formula & space group & case & theory & remark & result \\
\hline
TiHfS$_2$Se$_2$ & P2/m & - & rev-vdW-DF2 & - & cell volume per atom 21.9 A^3/atom \\
TlU$_2$Se$_6$ & Immm & +3.6% equibiaxial strain in (001), other strain components zero & HSE06 & - & density of states N(E) averaged over approximately E$_F$ ± 0.2 eV 0.092 states/eV per atom; electron spin polarization in an energy window around E$_F$ 6.49 %; largest atomic spin magnetic moment 1.939 μ_B \\
Cd$_3$SnSe$_4$ & I4/mmm & - & PBEsol & - & formation enthalpy -0.47 eV/atom \\
BiRbS$_2$ & R$\bar{3}$m & - & PBEsol & - & bulk modulus 42 GPa \\
Mo2VSe2Te4 & P3m1 & +2% biaxial strain in the (0001) plane & ωB97X & - & largest atomic spin magnetic moment 1.338 μ_B \\
VZr$_3$HfO$_{10}$ & R3m & - & r²SCAN & - & cell volume per atom 10.5 A^3/atom \\
Au$_2$TiHf & C2/m & - & PET-OMat-S (machine-learned potential) & - & cell volume per atom 18.4 A^3/atom \\
AgCu & P2$_1$/m & - & optB88-vdW & doubtful: it includes the strain energy of another functional's geometry & formation enthalpy 0.11 eV/atom \\
Al$_7$Sb$_5$As$_2$ & R3m & ε$_{biax}$ = -1% in the (0001) plane & r²SCAN & - & cell volume per atom 27.2 A^3/atom \\
yttrium tantalate & P$\bar{4}$m2 & at 2.5 gigapascals & PBEsol & - & lowest q = 0 optical phonon frequency ν$_{opt}$ (minus sign if imaginary) -155.7 cm-1 \\
Ga$_2$ZnRh$_4$Mg & P4/mmm & P4/mmm-type order, 100% pairs of dissimilar atoms & PBEsol & - & cell volume per atom 13.5 A^3/atom \\
Al$_5$Ni$_3$IrRu & P$\bar{1}$ & P$\bar{1}$-type order, 67% pairs of dissimilar atoms & HSE06 & doubtful: it includes the strain energy of another functional's geometry & relative energy vs. Cm ordering 1.998 meV per atom \\